{"compound": "GaN", "space_group": "P6₃mc, No. 186", "system": "ordered alloy with scandium at a site fraction x = 1/6 on the gallium sublattice, wurtzite-type, uncharged Ga₅ScN₆ cell in space group P31m, [0001] tensile loading with all other stresses relaxed to zero", "method": "r²SCAN", "interatomic distance of the most elongated Ga-N neighbor pair at 0% strain in tension [angstrom]": 1.962, "interatomic distance of the most elongated Ga-N neighbor pair at 1% strain in tension [angstrom]": 1.972, "interatomic distance of the most elongated Ga-N neighbor pair at 2.5% strain in tension [angstrom]": 1.990, "interatomic distance of the most elongated Ga-N neighbor pair at 5% strain in tension [angstrom]": 2.025, "interatomic distance of the most elongated Ga-N neighbor pair at 7.5% strain in tension [angstrom]": 2.070, "interatomic distance of the most elongated Ga-N neighbor pair at 10% strain in tension [angstrom]": 2.130}